DFT results

formula, space group, method, remark, bulk modulus B [GPa]
CoPtCu6, P-6m2, PET-OMat-S (machine-learned potential), -, 153
AlSCl, "P21/m, #11", PET-OMat-S+D3(BJ) (machine-learned potential), -, 15
CaBeSbH, P3m1, HSE06, -, 56
Nb3VS8, "P-6m2, #187", r²SCAN+D3(BJ), -, 52
AlAg3, Pm-3m, PBEsol, -, 119
Sr2CuSb, "Fm-3m, #225", PBEsol, -, 39
ZrTiMo2Si2, "Pmn21, #31", PBEsol, -, 194
Ga4AlN2As3, "Imm2, #44", PBEsol, -, 100
V3GaC, Cmcm, PET-MAD-S 1.6 (machine-learned potential), -, 163
Ni2Al, "I4/mmm, #139", r2SCAN, -, 190
TaAl6, "C2/m, #12", r2SCAN, -, 109
Fe7Cu, "Fm-3m, #225", PBEsol, doubtful, 213
Ga5NAs3Sb, "R3m, #160", PET-OMat-S (machine-learned potential), -, 58
SrHg2InBi, C2/m, MACE-MPA-0 (machine-learned potential), -, 32
In6AsSb5, Pmm2, PET-OMat-S (machine-learned potential), -, 40
Ti3TaMn4, "Fmmm, #69", PET-OMat-S (machine-learned potential), -, 181